According to HSEsol, the (100) facet of LaMnFeSi2 (space group No. 119) (4.0 Å thick) (remark: doubtful: it includes the strain energy of another functional's geometry) has a surface energy σ of 1.66 J/m^2.